First-principles data

1. Ba4Fe4O9 in Fmmm, orthorhombic: DFT (r2SCAN) net moment 0.0 μB/atom
2. BaSi3 in I4/mmm, tetragonal, nonmagnetic calculation: DFT (r2SCAN) density 4.12 g/cm³, cohesive energy 4.19 eV/atom, states at Fermi level 0.32 per eV per atom
3. LaIrAs2 in Pnma: DFT (r2SCAN) net moment 0.0 μB/atom
4. Ca3MnN3 in P63/m: DFT (r2SCAN) net moment 0.0 μB/atom
5. rock-salt CoO in Fm-3m: hybrid DFT (HSE06) calculated band gap 3.6 eV
6. TaIr2 in P63/mmc, hexagonal: DFT (r2SCAN) density 20.52 g/cm³, energy above competing phases 62 meV/atom, cohesive energy 8.06 eV/atom, states at Fermi level 0.54 per eV per atom
7. thorium nitride iodide in P4/nmm, tetragonal: DFT (r2SCAN) energy of formation -2.0 eV/atom
8. Rb2SeF6 in Fm-3m: DFT (r2SCAN) density 3.74 g/cm³, energy above competing phases 14 meV/atom, cohesive energy 3.41 eV/atom